CrCa2O4 in #139 (+3% biaxial strain in the (001) plane) was studied in PBE, where its net magnetic moment equals 0.3 μB/atom.

Within PW91, TiPbY2O6 in #155 is found to have a hole mass (harmonic mean over directions) of 4.978 m_e.

K2AgI3 in P-3m1 was studied in PET-MAD-S 1.6 (machine-learned potential), where its bulk modulus equals 17 GPa.

Within PBE, hcp Cd in P63/mmc (+2% biaxial strain in the (0001) plane, other dimensions held) (remark: without LO-TO splitting) is found to have a highest zone-center phonon frequency of 87 cm-1.

ZnSiAsSb in #160 (+0.5% biaxial strain in the (0001) plane) was studied in SevenNet-l3i5 (machine-learned potential), where its energy relative to the unstrained cell equals 0.260 meV/atom and its mean in-plane stress, positive in tension equals 0.334 GPa.

Within LDA, InBNAs in #160 (on the lattice of GaBNAs) (remark: without LO-TO splitting) is found to have a highest zone-center phonon frequency of 1114 cm-1.

Within MACE-MPA-0 (machine-learned potential), ordered In0.5Al1.5O3 in #8 is found to have a shear modulus (Hill average) of 75.02 GPa, a Young's modulus (Hill average) of 194.9 GPa, a Poisson's ratio (Hill average) of 0.299, a longitudinal speed of sound in a polycrystal of 7.663 km/s, a transverse speed of sound in a polycrystal of 4.105 km/s and an elastic Debye temperature of 615.9 K.

lutetium orthoniobate (LuNbO4) in #65 was studied in r2SCAN, where its formation energy equals -3.3 eV/atom.

Within GLLB-SC, Zr2GeSiO8 in I-4 is found to have a mean electron effective mass of 1.53 m_e.

Within PET-OMAD-S (machine-learned potential), Ga2InAs3 in #8 (+3% shear strain between [100] and [010]) is found to have an energy relative to the unstrained cell of 1.899 meV/atom and a shear stress of 0.827 GPa.

CuNiRu2 in #8 (on the lattice of Co2NiCu) was studied in PBEsol, where its density of states within about 0.2 eV of the Fermi level equals 0.930 states/eV per atom and its mean Fermi velocity equals 2.952 10⁵ m/s.

Within PBEsol, Ga5Mg in #187 is found to have a volume of 18 Å³/atom.